PBEsol predicts that the cubic rubidium hexabromostannate(111) surface (19.1 Å slab) has an electron affinity of 4.92 eV.
HSE06@PBE predicts that the carbon(110) surface (Fd-3m) (H-terminated 3.8 Å slab) has an electron affinity of 0.89 eV.